Simulation summary

crystal & symmetry & system & experiment & method & remark & VBM depth below vacuum [eV] \\
\hline
aluminum nitride (AlN) & - & (10$\bar{1}$0)-oriented surface, 13.6 Å film & AlN (P63mc): ionisation energy 9.5 eV (air-exposed epitaxial film, unchanged after sputter and anneal, synchrotron ARUPS) & HSE06@PBE & - & 6.56 \\
monoclinic Al1 Ga5 P6 & Cm & (010)-oriented surface, 5.8 Å film & - & DFT-PBEsol & - & 5.50 \\
cadmium iodide (CdI$_{2}$) & - & gallium incorporated on the cadmium sublattice in a sheet, 1 in 12 & - & BLYP+D3(BJ) & - & 5.09 \\
NaC & I41/acd & (110) surface, 9.5 Å film & - & DFT-PBE & - & 4.88 \\
rhombohedral Cd1 Pb1 Te2 & R$\bar{3}$m & (11$\bar{2}$0)-oriented surface, 9.0 Å film & - & r2SCAN+rVV10 & - & 5.00 \\
cubic lithium oxide (Li$_{2}$O) & Fm$\bar{3}$m & (110)-oriented surface, 8.2 Å film & - & PW91 & - & 4.85 \\
Cl2 Cu2 P2 W1 & - & neutral chlorine vacancy defect in a sheet, 28-atom cell & - & r2SCAN+rVV10 & doubtful & 4.83 \\
monoclinic S3 Se1 Sn2 & Pm & 2D slab, 1 layer & - & HSEsol & doubtful & 6.83 \\
zinc-blende mercury selenide & F$\bar{4}$3m & (110)-oriented surface, 8.7 Å film & HgSe (F-43m): ionisation energy 5.8 eV (photoelectric threshold) & DFT-r2SCAN & - & 5.54 \\
magnesium oxide (MgO) & - & (001)-oriented surface, 4.2 Å film & MgO (Fm-3m): ionisation energy 6.7 eV (MIES) & PW91 & - & 5.31 \\
orthorhombic Hf1 S4 Sn1 & Imma & (110)-oriented surface, 7.7 Å film & - & DFT-PBE & - & 6.16 \\
CrNbO4 & I-4m2 & (100) surface, 7.7 Å film & - & DFT-PBEsol & - & 4.88 \\